Calculated properties

LaO⁺ formation from gas-phase LaOBr (e⁻ + LaOBr → LaO⁺ + Br + 2e⁻) was studied in CCSD(T)//ωB97X-D3(BJ) (remark: not checked against measurements), where its thermodynamic threshold energy at 0 K equals 9.43 eV.